First-principles data

crystal; case; method; remark; one-third of the trace of the ¹⁷O hyperfine tensor [MHz]; ¹⁷O hyperfine tensor eigenvalue closest to zero [MHz]; ¹⁷O hyperfine principal value (intermediate in magnitude) [MHz]; ¹⁷O HFC tensor principal value of greatest magnitude [MHz]
amorphous InGaZnO4 of low density (4.75 g/cm³); "O atom (neighbours Zn at 1.89 Å (which has 4 O), In at 2.07 Å (3 O), In at 2.15 Å (5 O); 2.95 Å from the defect) at an O vacancy holding one H (charge 0; as H on metal; the missing O was bonded to 2 In, 1 Ga and 1 Zn; nearest metals Zn at 2.0 Å, Ga at 2.2 Å, In at 2.6 Å, In at 2.9 Å and Ga at 3.2 Å)"; LAK on r2SCAN geometries; "not checked against measurements; a learned potential made the glass; this form is never the stable one in HSE06"; -68.7; -53.9; -54.5; -97.7